Compound, Symmetry, Theory, Result
barium nickel tantalate (Ba₃NiTa₂O₉), "P3̄m1, trigonal", PBE, largest atomic moment 1.60 μB; magnetisation 0.00 T; lead of parallel spins over the best other order -3 meV per magnetic atom
thortveitite-type manganese(II) pyroarsenate, -, r2SCAN+U, largest atomic moment 4.24 μB; magnetisation 0.00 T; lead of parallel spins over the best other order -5 meV per magnetic atom
UFe₂O₆, "P3̄1m, trigonal", r2SCAN, largest atomic moment 3.85 μB; magnetisation 0.00 T; lead of parallel spins over the best other order -23 meV per magnetic atom
trivanadium tetrasulfide (V₃S₄), "C2/m, monoclinic", PBE, largest atomic moment 1.51 μB; magnetisation 0.00 T; size of the spin polarisation at Fermi level 0.0 %; lead of parallel spins over the best other order -43 meV per magnetic atom